* Sc3Lu3Gd10O24 [P-1]: r²SCAN+U, at the ground state's structure estimated E_C − E_5d(Ce³⁺) 0.22 eV
* Al8As6S3 [Cmc21]: r²SCAN+rVV10 magnetic moment 0.00 μB per atom
* KSi3As3 [Pbam]: DFT-r2SCAN shear elastic modulus 21 GPa, Young modulus 51 GPa
* RhZrGe [Pnma]: DFT-r2SCAN shear elastic modulus 87 GPa, Young modulus 224 GPa